Calculated properties

PBEsol on HSE06 bands+SOC run on AlSiS (#166), under biaxial strain of +1.5% in the (0001) plane finished: average electron mobility μe parallel to the strain plane at room temperature = 64.02 cm2/V·s, directionally averaged hole mobility at room temperature = 81.30 cm2/V·s, average hole mobility in the strained plane at room temperature = 121.9 cm2/V·s
PBEsol on HSE06 bands+SOC run on 4H-SiC, under biaxial strain of -2.4% in the (0001) plane (remark: doubtful) finished: average electron mobility μe parallel to the strain plane at room temperature = 1237 cm2/V·s; vs experimental value: SiC (4H, P63mc): electron mobility 1000 cm²/(V s) (298 K, undoped)